At the LAK on r2SCAN geometries level, an O vacancy holding one H (charge 0; as H on metal; the missing O was bonded to 1 In, 1 Ga and 2 Zn; nearest metals Ga at 1.9 Å, Zn at 2.4 Å, Zn at 2.5 Å, In at 2.9 Å and Ga at 3.4 Å) in amorphous InGaZnO4 cooled from the melt at 270 K/ps (remark: not checked against measurements; a learned potential made the glass; this form is never the stable one in HSE06) shows a root-mean-square width of the entire electron spin resonance spectrum arising from indium, gallium and hydrogen hyperfine interactions of 680.1 mT, an overall ESR hyperfine broadening from In, Ga and H nuclei (standard deviation σ, single dominant nucleus excluded) of 8.2 mT and an unpaired-spin participation ratio relative to the cell size (about 170 atoms) of 0.028.